Task: estimate the HSE06 (relaxed in HSE06) + transition-state theory with r2SCAN prefactors result for H_i in low-density a-InGaZnO4 (ρ = 5.24 g/cm³) (averaged over samples) (remark: a learned potential made the glass; the activation energy is too high, to judge by measurements).
Answer: log₁₀(D / cm² s⁻¹) at 100 °C for E_F = E_CBM, including trapping at q = -1 -18.7, log₁₀(D / cm² s⁻¹) at 200 °C for E_F = E_CBM, including trapping at q = -1 -15.2, log₁₀(D / cm² s⁻¹) at 300 °C for E_F = E_CBM, including trapping at q = -1 -12.9 and log₁₀(D / cm² s⁻¹) at 400 °C for E_F = E_CBM, including trapping at q = -1 -11.3

Q: What does DD-PBE0 + transition-state theory with r2SCAN prefactors give for V_O defect in amorphous In-Zn oxide, In/Zn = 1/2 (simulation cell of 156 atoms, sample ID 6) (remark: a learned potential made the glass; not checked against measurements; the highest saddle's energy is only estimated)?
A: The log₁₀(D / cm² s⁻¹) at 400 °C for E_F = E_CBM, including trapping at q = 0 is -10.2.